Simulation summary

At the PBEsol on HSE06 geometries level, an Ag-on-Ga substitution in zinc-blende GaAs (charge -1, spin 1/2, about C1 symmetry, nucleus: As with 3 Ga at 2.40 to 2.44 Å and 1 Ag at 2.51 Å, 4.06 Å from the atom with the most spin) (remark: sensitive to the k-mesh) shows a quadrupole coupling eQVzz/h of ⁷⁵As of -64.2 MHz and a net spin on the atom (in its Voronoi cell) of 0.075 electrons.